DFT results

| crystal | space group | theory | remark | me* [mₑ] |
|---|---|---|---|---|
| YFI₂ | P6₃/mmc | LDA (VWN) | - | 0.71 |
| NaBiSeTe | R3m | mBEEF | - | 0.18 |
| ordered BeSn₀.₅Si₀.₅As₂ | I4̄ | DFT (PBEsol) | - | 0.29 |
| MgTa2O6 | C2/m | HSE12s+SOC | doubtful | 1.51 |
| CaZn₃O₄ | Pm3̄m | DFT (PBEsol) | - | 0.16 |
| CaAgTeCl | R3̄m | r2SCAN+D4 | - | 0.29 |
| Mg₃Zn₄S₇ | R3m | TASK | - | 0.28 |
| AcLuO₂Se | C2/m | DFT (PBEsol) | - | 0.41 |
| Ge₃Se₄O₂ | P1 | DFT (PBEsol) | - | 0.33 |
| ordered In₀.₂Al₀.₈P₀.₆Sb₀.₄ | R3m | AK13 | - | 0.29 |
| Ga4AsP2Sb | I-4 | BEEF-vdW | - | 0.04 |
| SrZrO₂Te | P4mm | DFT (PBEsol) | - | 0.39 |
| Ag₃VS₃Se | R3m | rMS-RPBEl | doubtful | 4.56 |
| Na₂AsPS₄ | P1 | DFT (LDA) | - | 0.48 |
| YScIn₂N₄ | R3m | MS-PBEl | - | 0.41 |
| BaHfS₃ | C2/m | M11-L | - | 0.41 |
| ordered BeCd₀.₅Zn₀.₅Se₂ | Amm2 | DFT (PBEsol) | - | 0.16 |
| Ca₄MgTe₃S₂ | Imm2 | DFT (PBEsol) | - | 0.44 |
| K₅RbOTe₂ | I4mm | DFT (PBEsol) | - | 0.27 |
| Al4PAsSb2 | I-4 | DFT (PBEsol) | - | 0.31 |
| ordered Mg₀.₂Zn₀.₈S₀.₈Te₀.₂ | P1 | OFR2 | - | 0.18 |
| BaGaBi | P3m1 | mTASK | - | 0.26 |
| Sc4GaN5 | I4/m | DFT (PBEsol) | doubtful | 0.34 |
| Ga₂Al₂BN₅ | Imm2 | DFT (PBEsol) | - | 0.42 |
| RbNa₂CuO₂ | Pnnm | LDA+U | - | 0.71 |
| ordered CaZr₀.₅Ti₀.₅O₃ | C2/m | r2SCAN+D3(BJ)-ATM | - | 0.86 |
| BiSb₃In₄O₁₂ | Pm | hybrid DFT (HSE06) | - | 0.66 |
| Fr2TlInBr6 | Fm-3m | PBEsol+D3(BJ)-ATM+SOC | - | 0.26 |
| LiTiRuSb | F-43m | DFT (r2SCAN) | - | 0.85 |
| CaAl₂SnO₆ | R3 | HLE16 | - | 0.50 |
| Fr₂AsOF₅ | I4mm | r2SCAN+D3(BJ) | - | 0.66 |
| CaZn₂SO₆ | R3̄ | r2SCAN+D3(BJ) | - | 0.40 |